Computed values

At the rev-vdW-DF2 level, the loss of one H atom from adsorbed BH2 to the Mo(110) surface, leaving BH* and H* shows a stretched B-H bond length in the TS geometry (bond breaking) of 1.79 Å, a transition-state imaginary-mode wavenumber with immobile slab atoms, sign dropped of 706 1/cm, a net charge on the adsorbate at the saddle point (Bader partitioning) of -0.81 e and a zero-point energy contribution to the forward activation barrier of -0.08 eV.